When tetragonal HoNiBi in P4/nmm, no. 129 (spin polarization neglected) is calculated with r2SCAN meta-GGA, the formation enthalpy is -0.6 eV per atom. We ran DFT-LDA on ZrAsP in P4/nmm and found that its theoretical density is 6.43 g/cm³ and its electronic DOS g(E_F) is 0.40 per eV per atom. We ran DFT (PBEsol) on Rh2Cu in P-3m1 and found that its theoretical density is 11.54 g/cm³ and its electronic DOS g(E_F) is 0.95 per eV per atom. When orthorhombic NaHgF3 in Pnma, no. 62 is calculated with r2SCAN meta-GGA, the magnetization M is 0.0 Bohr magnetons per atom.